DFT results

HSE06-D3(BJ)//r2SCAN+rVV10 run on H/Ge(100)-(2×1) with H-Ge-Ge-H dimers, etch step (*Ge)GeF3 → *GeF + GeF2(g) (GeF2 leaving; once the site has reacted with 2 HF), 1.28 nm² slab model (remark: its k-points omit Γ, so the gap may be too wide) finished: calculated gap of the thin slab with its surface states (before the step) = 1.85 eV, highest occupied level of the slab (before the step, relative to vacuum) = -5.68 eV, lowest unoccupied level of the slab (before the step, relative to vacuum) = -3.82 eV, calculated gap of the thin slab with its surface states (at the transition state) = 1.60 eV
HSE06-D3(BJ)//r2SCAN+rVV10 run on a-Si2N2O (1.7 NH2 nm⁻², 3.4 OH nm⁻², 3.4 NH nm⁻²), etch step (*N)(*O)2Si(NH2) + HCl(g) → (*N)(*O)2SiCl + NH3(g) (HCl replacing NH2), at the silicon atom that originally has 1.63 and 1.64 Å Si-O bonds and 1.71 and 1.72 Å Si-N bonds, losing the 1.71 Å bond, 1.18 nm² per cell (remark: its edge-sharing tetrahedra may be unusually reactive; one patch of a glass that a learned potential made; one site of one small amorphous model; the surface is metastable, as it has a lower form) finished: calculated gap of the thin slab with its surface states (after the step, with any gaseous product gone) = 5.27 eV, highest occupied level of the slab (after the step, with any gaseous product gone, relative to vacuum) = -6.68 eV, lowest unoccupied level of the slab (after the step, with any gaseous product gone, relative to vacuum) = -1.40 eV
HSE06-D3(BJ)//r2SCAN+rVV10 run on hydroxylated α-Al2O3 (0001) with a bridging OH density of 15.3 nm⁻², reaction O-H* + Y(MeCp)3 → O-Y(MeCp)2* + MeCpH (first ligand exchange), lateral cell size 1.37 nm² finished: calculated gap of the thin slab with its surface states (before the step) = 5.60 eV, highest occupied level of the slab (before the step, relative to vacuum) = -6.36 eV, lowest unoccupied level of the slab (before the step, relative to vacuum) = -0.76 eV, calculated gap of the thin slab with its surface states (at the transition state) = 4.20 eV, calculated gap of the thin slab with its surface states (after the step, with any gaseous product gone) = 3.70 eV, highest occupied level of the slab (after the step, with any gaseous product gone, relative to vacuum) = -5.24 eV
HSE06-D3(BJ)//r2SCAN+rVV10 run on (101) face of α-cristobalite (SiO2) bearing 4.9 single silanols (≡Si–OH) per square nanometre, reaction Zr-O-H* + TiCl4 → Zr-O-TiCl3* + HCl (next cycle's ligand exchange; following O-H* + ZrCl4 → O-ZrCl3* + HCl and then O-ZrCl3* + H2O → O-ZrCl2(OH)* + HCl and then O-ZrCl2(OH)* + H2O → O-ZrCl(OH)2* + HCl and then O-ZrCl(OH)2* + H2O → O-Zr(OH)3* + HCl; the grafted Zr is bonded to one O and one OH of the surface), lateral cell size 1.63 nm² finished: calculated gap of the thin slab with its surface states (before the step) = 7.47 eV, highest occupied level of the slab (before the step, relative to vacuum) = -8.60 eV, lowest unoccupied level of the slab (before the step, relative to vacuum) = -1.13 eV
HSE06-D3(BJ)//r2SCAN+rVV10 run on (OH + H)/AlN(10-10) at a coverage of one OH on each surface Al and one H on each surface N, reaction O-H* + TiCl4 → O-TiCl3* + HCl (first ligand exchange), lateral cell size 0.93 nm² (remark: other bonds change too) finished: calculated gap of the thin slab with its surface states (after the step, with any gaseous product gone) = 4.42 eV, highest occupied level of the slab (after the step, with any gaseous product gone, relative to vacuum) = -8.34 eV, lowest unoccupied level of the slab (after the step, with any gaseous product gone, relative to vacuum) = -3.93 eV
HSE06-D3(BJ)//r2SCAN+rVV10 run on H/Si(100)-(2×1) with H-Si-Si-H dimers, etch step H2O2(g) → H2O (near the surface, with no covalent bond to it) + O (on the site's neighbour Si and a further Si), with the surface's Si-Si and As-Si parted (the first reaction of H2O2 near the Si-Si back bond of (*Si)2(*SiH)SiH; doped with As; As in place of a subsurface Si, two bonds from the site), 1.18 nm² slab model (remark: for very heavy doping, and the dopant's effect is uncertain by about 0.1 eV; its k-points omit Γ, so the gap may be too wide) finished: calculated gap of the thin slab with its surface states (with the products adsorbed) = 1.00 eV
HSE06-D3(BJ)//r2SCAN+rVV10 run on uncovered GaAs (110) crystal face, etch step *AsH2 + *AsH → *As + AsH3(g) (AsH3 forming from AsH2 and a neighbouring AsH; once the site has reacted with 3 HF), 1.35 nm² slab model (remark: its k-points omit Γ, so the gap may be too wide; the reference surface relaxed to a lower form; the saddle covers only a later part of the step) finished: calculated gap of the thin slab with its surface states (at the transition state) = 2.10 eV
HSE06-D3(BJ)//r2SCAN+rVV10 run on NH2/NH-terminated β-Si3N4(0001) (6.0 NH2/nm², 6.0 NH/nm²), etch step (*N)2SiF2 + PF5(g) → (*N)SiF3 + *N(PF4) (PF5 breaking the Si-N back bond; once the site has reacted with 1 HF; the site also has a dative bond to *NH2), 1.50 nm² slab model finished: calculated gap of the thin slab with its surface states (before the step) = 4.40 eV, highest occupied level of the slab (before the step, relative to vacuum) = -5.19 eV, lowest unoccupied level of the slab (before the step, relative to vacuum) = -0.79 eV, calculated gap of the thin slab with its surface states (after the step, with any gaseous product gone) = 4.75 eV, highest occupied level of the slab (after the step, with any gaseous product gone, relative to vacuum) = -5.77 eV, lowest unoccupied level of the slab (after the step, with any gaseous product gone, relative to vacuum) = -1.01 eV